Simulation summary

Compound & Case & Functional & Remark & Result \\
\hline
palladium (111) surface, bare before adsorption, with 15.3 × 10¹⁴ Cl atoms/cm² adsorbed & reaction 1/2 Cl2(g) → Cl(surface), surface unit cell of 0.79 nm² & rev-vdW-DF2//r2SCAN+rVV10 & r2SCAN+rVV10 missed its lab check; a rebuilt layer, which a real surface needn't reach; its electronic state is in doubt; r2SCAN+rVV10's magnetism here may be an artefact & mean energy of reaction for building up this coverage from zero -1.09 eV; mean ΔE_rxn from 11.5 nm⁻² up to this coverage -0.58 eV \\
GaN(10-10) with one OH on each top Ga and one H on each top N, after 4.1 OH per nm² are replaced by Cl & reaction OH(surface) + HCl(g) → Cl(surface) + H2O(g), surface unit cell of 0.99 nm² & RPBE//r2SCAN+rVV10 & not checked against measurements & mean energy of reaction for building up this coverage from zero -0.39 eV; mean ΔE_rxn from 2.0 nm⁻² up to this coverage -0.35 eV \\
initially bare W(100), after adsorbing 20.0 F per nm² & reaction 1/2 F2(g) → F(surface), 0.80 nm² cell & RPBE//r2SCAN+rVV10 & r2SCAN+rVV10 missed its lab check; a rebuilt layer, which a real surface needn't reach; r2SCAN+rVV10's magnetism here may be an artefact & mean energy of reaction for building up this coverage from zero -3.50 eV; mean ΔE_rxn from 15.0 nm⁻² up to this coverage -2.63 eV \\
initially bare tetragonal SrTiO3(001), SrO-ended, after replacing 14.9 O per nm² by S & reaction O(surface) + H2S(g) → S(surface) + H2O(g), surface unit cell of 1.21 nm² & RPBE//r2SCAN+rVV10 & not checked against measurements; a rebuilt layer, which a real surface needn't reach; the slab may be too thin & mean energy of reaction for building up this coverage from zero 0.23 eV; mean ΔE_rxn from 9.9 nm⁻² up to this coverage 0.42 eV \\
S-covered Si(100) at 6.8 S atoms/nm², starting from the clean p(2×2) buckled-dimer surface & reaction S(g) → S(surface), surface unit cell of 1.18 nm² & rev-vdW-DF2//r2SCAN+rVV10 & r2SCAN+rVV10 missed its lab check on metals; a rebuilt layer, which a real surface needn't reach & mean energy of reaction for building up this coverage from zero -4.83 eV \\
rhodium (111) surface, bare before adsorption, with 8.0 × 10¹⁴ F atoms/cm² adsorbed & reaction HF(g) → F(surface) + 1/2 H2(g), surface unit cell of 0.75 nm² & RPBE//r2SCAN+rVV10 & r2SCAN+rVV10 missed its lab check; r2SCAN+rVV10's magnetism here may be an artefact & mean energy of reaction for building up this coverage from zero 0.59 eV \\